Simulation summary

Formula	Symmetry	System	Functional	Result
CdGa5P4	R3m	-	DFT (PBE)	electronic density of states near the Fermi level (within about 0.2 eV) 0.219 states/eV per atom
LaBiAl2O6	I-42m	+1.5% uniaxial strain along [100]	r2SCAN meta-GGA	E_strain 2.175 meV/atom; uniaxial stress (tension positive) 4.500 GPa